With DFT-r2SCAN, we obtain for VRuRh (P63/mmc, No. 194) a net moment of 0.00 μB per atom.